- an isolated pair of neutral As and Sr atoms, lowest electronic state found, head-on collision, by centre-of-mass energy: scalar-relativistic CCSD(T) (remark: not checked against measurements) distance of closest approach at 1000 eV 0.617 Å, distance of closest approach at 3000 eV 0.4339 Å
- YAG (Y3Al5O12), W(Y) defect: r²SCAN Bader charge of the W atom in charge state +3 3.14 e, Bader charge of the W atom in charge state +2 2.79 e, Bader charge of the W atom in charge state +1 2.42 e, Bader charge of the W atom in charge state 0 1.96 e, Bader charge of the W atom in charge state -1 1.47 e
- orthorhombic TiSi2 (#70), Hf_Ti at the (001) stacking fault, 1/4[110] translation, with b the shortest axis and c the longest: r²SCAN QTAIM charge of Hf in the site adjacent to the fault plane 1.32 e, nearest-neighbor distance of Hf on the site nearest the fault plane 2.619 Å, net atomic charge of Hf from Bader analysis, far from the fault 1.31 e, Hf nearest-neighbour distance far from the fault plane 2.612 Å, ΔV_rel at a site remote from the fault plane 6.2 Å^3
- gaseous SnCl(NMe3), name: chloro(trimethylamine)tin: ωB97M-V//ωB97X-D3(BJ) (remark: not checked against measurements) first adiabatic ionization energy 5.92 eV
- O vacancy in amorphous In–Zn–O with a cation ratio In:Zn of 2:1, number of atoms: 168, sample index: 1: HSE (remark: a learned potential made the glass; not checked against measurements; the RPA puts such levels lower in energy) EC − ε(+2/0) with each charge state at its lowest-energy site -0.39 eV
- EI fragmentation W(CO)(NH3) + e⁻ → [CO]⁺ + W(NH3) + 2e⁻ (gas phase): r²SCAN-D4//ωB97X-D3(BJ) (remark: not checked against measurements) thermodynamic energy threshold E_thr at 0 K 15.75 eV
- HF attack in water that cleaves the Si–O bond of Si(OH)3-OAs(OH)2 (a molecular model of arsenic-doped oxide), 3 additional explicit water molecules, 1 M etchant, associative mechanism: ωB97M-V/SMD//B3LYP-D4 (remark: this method missed its lab check; the change with temperature is unreliable) ΔG‡ at 80 °C (maximum rise in G from the reactants or any prior minimum) 59.0 kJ mol⁻¹, log10 k (Eyring, per bond, k in s⁻¹, 80 °C, 1 M etchant) 4.1
- second transition state in the aqueous cleavage of the Si-N bond of Si(NH2)3-NH2 (a cluster model of silicon nitride) by water (helped by ethylenediamine), 3 further explicit waters, etchant at 1 mol/L, associative path; at this point: H transfer: B3LYP-D4/C-PCM internuclear distance of the scissile Si–N bond to the leaving group 1.920 Å, imaginary-mode frequency νi (magnitude) 1012 cm^-1